{"formula": "Cu(111)–CaTiO₃(001) interface", "xc": "r2SCAN+rVV10", "remark": "this method failed a lab check: a work of adhesion's change between two substrates", "ideal work of separation [J m⁻²]": 0.94, "interfacial work of adhesion (bounded above by 2γ of the metal) [J m⁻²]": 0.94, "wetting angle θ [deg]": 119}
{"formula": "Al3Sc(111) on La2O3(0001) (A-type sesquioxide structure)", "xc": "r2SCAN+rVV10", "remark": "this method failed its lab check", "ideal work of separation [J m⁻²]": 1.18, "interfacial work of adhesion (bounded above by 2γ of the metal) [J m⁻²]": 1.18, "wetting angle θ [deg]": 102}